Simulation summary

Mg3PtIn (Pmmn) was studied in r2SCAN meta-GGA, where its stiffness coefficient c44 equals 20.2 GPa, its stiffness coefficient c55 equals 38.2 GPa and its stiffness coefficient c66 equals 23.8 GPa.
monoclinic Sr3RhCu (#11) was studied in r2SCAN meta-GGA, where its average atomic basin volume of strontium from Bader analysis equals 25.6 Å³, its average atomic basin volume of rhodium from Bader analysis equals 43.4 Å³ and its average atomic basin volume of copper from Bader analysis equals 38.9 Å³.